DFT results

crystal	symmetry	case	method	remark	result
gaseous Te(OiPr)2⁺	-	doublet, cation of: diisopropoxotellurium	ωB97X-D3(BJ)	-	Hirshfeld charge of the tellurium atom 0.80 e; least positive Hirshfeld charge on one isopropoxo ligand 0.09 e; most positive Hirshfeld charge on one isopropoxo ligand 0.11 e; Hirshfeld spin on Te 0.70; lowest Hirshfeld spin population on one isopropoxo ligand 0.14; highest Hirshfeld spin population on one isopropoxo ligand 0.16
gaseous LiC10H28NOSi2 in the saturated vapor over solid Li2(hmds)2(C4H10O)2 (C4H10O has SMILES CCOCC)	-	P-4n2 molecular crystal with 2 formula units in the primitive unit cell	PBE0-D4//rev-vdW-DF2	the same calculation in rev-vdW-DF2 missed its lab check on differences between like compounds; melting and decomposition are ignored; this method overstates metal-organics' vapor pressures, on average over tenfold; a very soft mode may overstate the entropy and pressure	amount fraction at the temperature at which the equilibrium vapour pressure is 1 Torr 0.038
hydroxylated m-HfO2(-111) with 2.3 terminal and 2.3 bridging OH per nm²	-	reaction O-H* + SiMeCl3 → O-SiMeCl2* + HCl (first ligand exchange), simulation cell of area 1.31 nm²	r²SCAN+rVV10	-	highest occupied level of the slab relative to the vacuum level before the reaction -7.02 eV; vacuum-aligned lowest empty level of the slab before the surface reaction -2.18 eV; highest occupied level of the slab relative to the vacuum level after the reaction and removal of any gaseous product -7.09 eV; E_LUMO − E_vac of the slab after reaction, with any gaseous byproduct removed -2.28 eV
SiO2 on the polar faces of Al0.25Ga0.75N	-	O atom (bonded to 1 Si at 1.60 Å and 1 Ga at 1.81 Å with an angle of 120°; 3.1 Å from the defect's centre; 0.9 Å into the amorphous SiO2 from the interface at the metal face (0001) of Al0.25Ga0.75N) at a Ga dangling bond (backed by three N) (charge 0; spin moment 1 μB; 0.5 Å into the Al0.25Ga0.75N from the interface at the metal face (0001) of Al0.25Ga0.75N) in a stack	r²SCAN ΔSCF on HSE06 geometries	atoms' shifts narrowly missed their lab check; one small model of the interface; the mean of any spin-split line	O 1s chemical shift relative to the same atom in the absence of the defect -0.01 eV
RuAl(110) slab, Al/Ru-terminated, with adsorbed atomic Cl	-	-	detailed balance with unit sticking on RPBE//rev-vdW-DF2	the same calculation in rev-vdW-DF2 missed its lab check on binding energies	log10 k_des (s⁻¹) at 200 °C -18.6; log10 k_des (s⁻¹) at 300 °C -12.8; log10 k_des (s⁻¹) at 400 °C -8.8
wurtzite GaN	P63mc	Fe on Ga's site next to a vacancy of Ga, net spin 6 μB at charge -2 and 5 μB at charge -3, in a metastable form at charge -3	HSE06	the spin is unsure; the carrier changes its orbital on the way; such barriers missed their lab check, and real ones can be far lower	classical e⁻ capture barrier (CCD curve crossing, q_initial = -2) 0.04 eV; Marcus electron-capture barrier, q = -2 0.07 eV; Marcus barrier height for hole trapping at the defect with charge -3 1.08 eV
orthorhombic Si2N2O	No. 36	silicon-site manganese (Mn_Si), total magnetization (μB): 3 for q = 0, 4 for q = -1	HSE06	such values missed their lab check	luminescence band width at 0 K for capture of an electron by the defect with charge 0 0.64 eV; emission FWHM at 0 K for hole capture in charge state -1 0.58 eV
amorphous indium-gallium oxide (1:2 In:Ga)	-	O atom (bonded to 2 Ga; to 3 Ga without the defect; 2.69 Å from the defect) at an O vacancy holding two H (charge 0; as two H on metals; the missing O was bonded to 3 Ga; nearest metals Ga at 1.9 Å, Ga at 2.3 Å, Ga at 2.7 Å, Ga at 3.0 Å and Ga at 3.3 Å)	LAK on r²SCAN geometries	such values missed their lab check; a learned potential made the glass; includes a lasting rearrangement of the glass; the sign means little, as η is near 1	¹⁷O NMR quadrupolar coupling parameter C_Q 3.90 MHz
H interstitial close to the Ge(110)/GeO2 interface	-	amorphous GeO2 layer, 4.8 Å away from interface 2, bonded to 1 oxygen atom(s) when the charge is +1 and 1 when it is -1	HSE06	one site in one model; a metastable level; the H stays a proton, with its electrons on the stack's own atoms; its depth differs with its charge; this method missed its lab check	energy of the 0/-1 charge transition level above the valence-band maximum of germanium 0.47 eV; (0/-1) charge transition level below the CBM of Ge 0.19 eV; Et − Ev (0/-1), a-GeO2 3.80 eV; energy from the 0/-1 transition level up to the amorphous GeO2 CBM 1.39 eV
monoclinic (P21/c) HfO2 with La on 6.25% of the cation sites, compensating vacancies on 1.56% of the O sites and uncompensated vacancies on 1.56% of the O sites	-	stress-free, one quasi-random Hf30La2O62 cell	HSE06 on r²SCAN+rVV10 geometries	not checked against measurements	highest occupied electronic level measured from that of the polar Pca2_1 structure, with energies lined up at the anions 0.07 eV; lowest unoccupied level relative to that of the polar Pca21 phase, aligned at the anions 0.15 eV
Y2O3 bulk	Ia-3	etch reaction 1/2 Y2O3(s) + 3 HCl(g) + 2 CH3CN(g) → YCl3(CH3CN)2(g) + 1.5 H2O(g)	RPBE//r²SCAN+rVV10	only r2SCAN+rVV10 has a lab check's verdict	overall reaction energy per atom removed -1.49 eV
clean W(110) surface	-	band of the bend of CH bonded to two C and two W (mixed with the bend of CH bonded to two C and W; the 5th highest in wavenumber of 5 such; one mode per cell) at the reacting site after the step RuCp2 → Ru(C5H5)* + C5H5*, simulation cell of 1.1 nm²	PBEsol	not checked against measurements; the product may have lower forms	IR band intensity per simulation cell (electric field along the surface normal) 0.0 km/mol
zinc blende BAs	-	diffusion of interstitial chromium, path: the lowest for long-range travel, charge +1	HSE06	not checked against measurements	lowest eigenvalue of the saddle-point elastic dipole tensor relative to the orientation-averaged ground state (positive for lattice expansion) -4.1 eV; middle eigenvalue of ΔP = P_saddle − ⟨P_ground state⟩, with ⟨ ⟩ the average over orientations (positive for lattice expansion) 8.2 eV; maximum eigenvalue of the elastic dipole difference P_saddle − ⟨Pgs⟩, with ⟨ ⟩ the average over orientations (positive = expansive) 8.2 eV
wurtzite CdSe, space group P6₃mc (No. 186), doped with Br at 1.39% of the Se sites (2.4×10^20 cm^-3)	-	periodic dopant array, charge state q = 0, cell fixed to the undoped r2SCAN+rVV10 lattice, no SOC	r2SCAN	not checked against measurements	free-electron count per dopant 1
C on S's site beside C on S's site in the same plane in free-standing monolayer 2H-WS2	-	-	rev-vdW-DF2	not checked against measurements	binding energy of the complex (> 0 is attractive) for neutral defects 0.05 eV
the reaction HCOOH* → CHOH* + O* on Ir(111) precovered with 1.9 hfac per nm²	-	1.61 nm² cell, hfac: hexafluoroacetylacetonate	rev-vdW-DF2	this method missed its lab check on clean surfaces' barriers; the clean surface's cell may differ in width	ΔEa,app (covered − clean), with gas-phase reference states 0.02 eV
an extra Zn atom in amorphous W64B20N16	-	relaxed from the largest voids, mean over sites	r2SCAN	not checked against measurements; a learned potential made the glass	heat of solution relative to bulk Zn 1.04 eV
monolayer PtS2 on a polar monolayer of CuBiP2S6	-	√3×√3 on 1×1 cells, rotated by 30°, the polar layer strained to fit, the polar layer's dipole away from PtS2, which lies on its side without the Cu	HSE06-D3(BJ) on r²SCAN+rVV10 geometries	not checked against measurements	vacuum-to-vacuum electrostatic potential step (top minus bottom) -0.399 V
tetragonal Pt2Si	No. 139	fully relaxed (011)[11-1] shear deformation	RPBE	not checked against measurements; the crystal gives way abruptly	engineering shear strain γm corresponding to the stress maximum 5.2 %
gas-phase ligand exchange SiH2I2 + Si(CH3)3[N(CH3)2] ⟶ SiHI2N(CH3)2 + SiH(CH3)3	-	-	ωB97X-D3(BJ)	-	entropy of activation at 298 K and 1 bar (singlet pathway, from separated reactants) -213.5 J/(mol K); ZPE correction to the singlet barrier height measured from the isolated reactants 10.7 kJ mol⁻¹
(001)-stacked superlattice of perovskite-structured CaTiO3 and CaZrO3	-	alternating 1 and 1 cation planes, zero stress, space group P21	r²SCAN+rVV10	not checked against measurements	maximum O displacement from the ideal position 0.70 Å
surface step Ni(CO)(ads) → Ni(ads) + CO(ads) on Ni2Al3(10-11) with Al termination	-	-	rev-vdW-DF2	this method missed its lab check	activation energy from the adsorbed reactant 0.95 eV
amorphous indium-zinc oxide (2:1 In:Zn)	-	O atom (bonded to 4 In; 3.10 Å from the defect) at interstitial H (charge -1; as H on metal; nearest metals In at 1.8 Å, In at 2.1 Å, In at 2.4 Å, Zn at 3.0 Å and Zn at 3.1 Å)	r2SCAN	such values missed their lab check; a learned potential made the glass; usually not the lowest form at this charge	¹⁷O NMR quadrupolar coupling parameter C_Q 2.41 MHz; electric field gradient asymmetry parameter 0.11
Zn_Al point defect close to the interface of amorphous Al2O3 on amorphous In3GaZn2O8	-	2.3 Å into the amorphous Al2O3 from interface 2, at a site bonded to 4 O, Fermi level at the VBM of amorphous In3GaZn2O8, against hcp Zn and fcc Al	r2SCAN	one site in one model; not checked against measurements	E_form(q = 0) 6.43 eV; E_form(q = -1) 5.89 eV
chlorinated (0001) surface of α-Al2O3 carrying 5.1 terminal (singly bonded) Cl and 5.1 bridging OH per nm²	-	N atom (in C9H24HfN3; bonded to 2 C and Hf) of the adsorbed product of the step O-H* + Hf(NEtMe)4 → O-Hf(NEtMe)3* + HNEtMe, at a coverage of 0.73/nm²	HSE06 ΔSCF on r²SCAN+rVV10 geometries	not checked against measurements; the product may have lower forms	N 1s CLS (reference: N bound to 2 C and 1 Hf in gas-phase TEMAHf) 2.06 eV
aqueous cleavage of the Si-Ge bond of Si(OH)-Ge at a corner of a ten-atom cage cut from silicon and capped with H, as on a (111) face, with Si elsewhere (a cluster model of SiGe) by water	-	direct pathway with no adduct intermediate, in pure water, 3 extra water molecules treated explicitly	ωB97M-V/C-PCM//B3LYP-D4	this method missed its lab check; the change with temperature is unreliable; ωB97M-V's barriers for Ge and SiGe are far above those from measured etch rates	log₁₀(k_TST/s⁻¹) per bond (pure H₂O, 80 °C) -0.7; log₁₀(k_TST/s⁻¹) per bond (pure H₂O, 160 °C) 0.2
Si–N bond cleavage in SiF3-NHSiH3 (a silicon nitride cluster model) by HF2⁻ with NH4⁺ in aqueous solution	-	microsolvated by 3 additional H2O, c(preassociated etchant) = 1 mol/L, associative path	ωB97M-V/SMD//B3LYP-D4	this method missed its lab check; ωB97M-V's Si-N barriers are far below those from measured etch rates	gas-phase electronic energy term in the Gibbs free energy barrier ΔG‡ at 25 °C 79.2 kJ mol⁻¹; continuum solvation contribution to the Gibbs energy of activation at 25 °C -38.1 kJ mol⁻¹; ΔZPVE term in ΔG‡ (25 °C) -5.2 kJ mol⁻¹; thermal enthalpy contribution to the Gibbs free energy of activation at 25 °C 0.6 kJ mol⁻¹; −TΔS contribution to ΔG‡ at 25 °C -2.9 kJ mol⁻¹
amorphous mixed oxide of indium, gallium and zinc in the atomic proportions 10:1:1	-	O atom (bonded to 3 In at 2.08 to 2.22 Å), pristine, quenched model 6	LAK on r²SCAN geometries	such values missed their lab check; a learned potential made the glass	¹⁷O NMR quadrupolar coupling parameter C_Q 3.91 MHz
a single W adatom on Cu(100) with Mg in a quarter of its top layer	-	-	RPBE	the same calculation in r2SCAN+rVV10 missed its lab check on metal adatoms; the adatom is metastable, as it's lower once it enters or rearranges the surface; functionals disagree on its spin; the added element's arrangement is assumed	adatom adsorption energy, E_ads = E(slab+atom) − E(slab) − E(atom) -2.937 eV
amorphous In-Ga-Zn oxide (In:Ga:Zn = 3:2:1)	-	In atom (bonded to 6 O at 2.08 to 2.50 Å), defect-free, quenched sample 6	LAK on r²SCAN geometries	such values missed their lab check, which had only other elements; a learned potential made the glass	¹¹⁵In quadrupolar coupling constant C_Q 250 MHz
gaseous Sc(N(CH3)2)2(HCOO)	-	-	ωB97X-D3(BJ)	-	dipole moment 0.05 D
(V_O + H) near the interface of GaN(0001) with overlying Al2O3	-	a-Al2O3/GaN(0001) Ga-face, interface 1, 1.1 Å into the a-Al2O3	TASK	one site in one model; one charge is only metastable; includes a wider rearrangement of the stack; the same calculation in HSE06 missed its lab check	+1/0 CTL relative to the GaN VBM 3.34 eV